Compound	Space group	System	Functional	Remark	Result
interstitial Y in amorphous SiO$_2$	-	defect charge 0, energetically preferred site of each cell, arithmetic mean over cells	DFT (r2SCAN)	this method missed its lab check; a learned potential made the glass	distance from Y to its nearest atom 2.05 Å
Ir	Fm-3m, no. 225	Ir-site Y impurity at the 60° dislocation (b = 1/2⟨110⟩), b = 1/2⟨110⟩, ξ ∥ ⟨110⟩, (111) glide plane, defect repeated periodically every 8.1 Å along the line	DFT (PBEsol)	-	distance from Y to its nearest atom (in the bulk) 2.73 Å; Löwdin charge of Y (in the bulk) -0.42 e